Computed values

* Cu6Sn (R-3m, no. 166): PET-MAD-S 1.6 (machine-learned potential) enthalpy of formation 0.06 eV atom⁻¹
* C2Cl4N3P (Cmcm), at 1.5 GPa: MS0 computed smallest direct gap 4.051 eV
* ZrS3 (P2_1/m, no. 11): SCAN+rVV10 computed smallest direct gap 1.506 eV; vs experiment: smallest direct gap 2.57 eV (ZrSe3 type, single crystal, E perpendicular to b, optical absorption)
* LaLi3Al2 (P6/mmm, no. 191): PBEsol+SOC mean density of states in a window of roughly ±0.2 eV centred on EF 0.731 states/eV per atom
* TiTaS2Te2 (P3m1, no. 156), constrained to the ZrTaS2Te2 lattice: DFT (LDA) mean density of states in a window of roughly ±0.2 eV centred on EF 0.641 states/eV per atom
* Ga4In3N7 (R3m, no. 160): DFT-PBEsol directionally averaged hole effective mass (harmonic mean) 0.648 m0
* Ti2Fe2Rh2ZnAl (P-4m2): RPA@r2SCAN (remark: doubtful: it includes the strain energy of another functional's geometry) enthalpy of formation -0.56 eV atom⁻¹
* AgAuTl2Te8 (P-1): DFT-r2SCAN computed VBM–CBM gap 0.00 eV